Calculated properties

Within PBEsol+D3(BJ)-ATM, Hf2IrAl8 [P4/mmm] is found to have a calculated band gap of 0.00 eV.